{"formula": "VK₂PN₄", "sg": "I4̄", "xc": "r²SCAN shifted to the HSE06 gap", "calculated absorption onset relative to the band gap [eV]": 0.21, "direct-transition absorption onset at α = 10 × 10⁴ cm⁻¹ [eV]": 2.88, "α_direct at λ = 589 nm [per μm]": 0.00, "photovoltaic efficiency limit of a 0.5 μm film from direct optical transitions [%]": 8.0}
{"formula": "K₂Ge₃Br₈", "sg": "C2/m", "xc": "HSE06", "calculated bandgap energy [eV]": 3.40}